Computed values

Crystal; Method; Remark; Sn weight in the highest occupied state [%]; Zn weight in the highest occupied state [%]; O weight in the highest occupied state [%]
amorphous tin zinc oxide with Sn:Zn = 1:1; HSE06; "a learned potential made the glass; not checked against measurements"; 1; 13; 85